Formula; Space group; System; Method; Surface energy [J/m²]
tetragonal Al5FeMn4(110) slab; P4/mmm, #123; d_slab = 7.9 Å; DFT-PBEsol; 2.23